We ran TASK on SnGe4Se4Te (R3m, no. 160) (under biaxial strain of +1.5% in the (0001) plane) and found that its calculated electronic band gap is 0.74 eV. When W2CrSe4Te2 (P3m1) (-1.2% uniaxial strain along [0001]) is calculated with HSEsol (remark: not the ground state; doubtful), the calculated electronic band gap is 1.18 eV.